- zinc-blende GaP, H at an interstitial site, charge 0, spin 1/2, about C3v symmetry, nucleus: Ga with 4 P at 2.35 to 2.38 Å and 1 H at 2.53 Å, 3.9 Å from the atom with the most spin, mean of 3 alike: PBEsol on HSE06 geometries (remark: this charge is never the stable one) integrated spin magnetization in the atom's Voronoi volume 0.029 electrons
- interstitial O$_{2}$ molecule in InGaZnO$_{4}$ (amorphous, 3 K/ps cooling), at a site beside a void where it rests at charge 0 as a triplet O2 molecule, with O bonded to In at 2.58 Å, and O bonded to no metal: DFT (r2SCAN) (remark: a learned potential made the glass; not checked against measurements, and a related check on crystals missed; one site in one model) (0/2-) transition level below the conduction band 0.52 eV, (0/-) acceptor level below the conduction band 0.65 eV, (-/2-) double acceptor level below the conduction band 0.39 eV